DFT results

interstitial C near the interface of Al2O3 on 4H-SiC(0001), 3.1 Å into the amorphous Al2O3 from interface 1, the Si face, (0001), of 4H-SiC against Al2O3, bonded to 1 Al + 2 O at charge +2, bonded to 4 Al at charge -4; HSE (remark: one site in one model; includes a wider rearrangement of the stack; the defect moves or rebonds away from this site; not converged with the cell's size; its depth differs with its charge; this method missed its lab check; includes rebonding); Franck–Condon level for -3 → -4 above the valence band top of 4H-SiC: 3.79 eV; E_rel (q: -3 → -4, after the vertical transition): 1.60 eV; Franck–Condon level for -4 → -3 above the valence band top of 4H-SiC: 0.30 eV; E_rel (q: -4 → -3, after the vertical transition): 1.89 eV; 1D configuration coordinate offset ΔQ, charge states -3/-4: 6.5 amu^½ Å
Si vacancy (V_Si) near the SiO2/4H-SiC(1-100) interface, in 4H-SiC at 0.2 Å from interface 2, a (3C, 1O)-coordinated site; HSE (remark: one site in one model; the defect moves or rebonds away from this site; this method missed its lab check); Franck–Condon level for +1 → 0 above the valence band top of 4H-SiC: 2.20 eV; E_rel (q: +1 → 0, after the vertical transition): 0.46 eV; Franck–Condon level for 0 → +1 above the valence band top of 4H-SiC: 1.12 eV; E_rel (q: 0 → +1, after the vertical transition): 0.61 eV; 1D configuration coordinate offset ΔQ, charge states +1/0: 2.3 amu^½ Å